First-principles data

PBEsol on HSE06 geometries run on magnesium oxide [Fm-3m, #225], vacancy-Ga pair (V_Mg–Ga_Mg), charge +1, spin 1, about C2v symmetry, nucleus: Mg with 6 O at 2.06 to 2.14 Å, 2.14 Å from the atom with the most spin, mean of 4 alike (remark: the isotropic part lacks core polarization) finished: ²⁵Mg isotropic hyperfine coupling constant = 0.95 MHz, axial component b of the ²⁵Mg hyperfine tensor (A∥ = A_iso + 2b) = -0.05 MHz